Compound	Symmetry	Case	Theory	Remark	Calculated band-gap energy [eV]
NbPdSi	Pnma	biaxial ε<sub>∥</sub> = -2.4%, (010) plane	HSEsol+SOC	-	0.0
Cs<sub>3</sub>SeO<sub>4</sub>F	I4/mcm	-	DFT-HSE06	-	6.2
C4H4Cl2HgN2O	P21/c	at 3 GPa	HSE06+D3	-	3.8
L10 NiFe	-	-	HISS	-	0.0
AlAsSSe3	P1	+1.6% uniaxial strain along [010]	DFT-PBEsol	-	0.6
ReWCr<sub>10</sub>	P-1	(001) plane strained biaxially by +3%, remaining dimensions unchanged	HSEsol	-	0.0
InGa<sub>5</sub>PSb<sub>5</sub>	P3m1	-	DFT-HSE06	-	0.0
SnGe4Se2Te3	R3m	-	r2SCAN-L	doubtful: the gap is so narrow that the bands may be crossed or inverted	0.0
SnGeSSe<sub>3</sub>	P3m1	-	HSE12s	-	0.5
InSnSb	F-43m	-	sX-LDA	-	0.0
FeOBr	P2/c	-	DFT-HSE06	-	2.6
C<sub>7</sub>H<sub>5</sub>P	Pc	+1% axial strain in the [010] direction	r2SCAN0	doubtful: the cell may not be fully relaxed	4.6
SrPtCuGe<sub>2</sub>	I-4m2	-	DFT-r2SCAN	-	0.0
In<sub>5</sub>AlP<sub>6</sub>	Pm	-	DFT-PBEsol	-	0.9
Pb<sub>2</sub>CdZnO<sub>2</sub>S<sub>2</sub>	P3m1	-	DFT (LDA)	-	1.9
Pb<sub>2</sub>Cu<sub>2</sub>ZnO<sub>2</sub>S<sub>2</sub>	I4/mmm	-	DFT-HSE06	-	1.4